Simulation summary

BiF2Cl [No. 63], (001) surface plane, slab thickness = 10.8 Å by DFT-HSE06 → surface energy 0.2 J/m^2
HgZn5S6 [No. 156], neutral S(i), 48-atom supercell by HISS → calculated largest eigenvalue gap in the neighborhood of the Fermi level 2.780 eV, calculated E_gap (HOMO-LUMO) 2.780 eV
HfZr4Zn [No. 123], (110) surface plane, slab thickness = 6.6 Å by DFT-HSE06 → mean density of states in a window of roughly ±0.2 eV centred on E_F 1.091 states/eV per atom
H2HgNCl [No. 51], neutral N(i), 40-atom supercell, referenced to the pure elements by HSE06+D3(BJ) (remark: doubtful: it includes the strain energy of another functional's geometry) → E_f 2.4 eV